Computed values

## clean TiN(100), RuO4 adsorbed on a full inhibitor layer of butanoic acid (bound by nPrCOOH → C4H7O2* + ½ H2; 5.6 per nm²), less one molecule per cell,, 1.78 nm² supercell
optB88-vdW//r²SCAN+rVV10 results
remark: not checked against measurements
molecular adsorption energy (negative if bound): -4.59 eV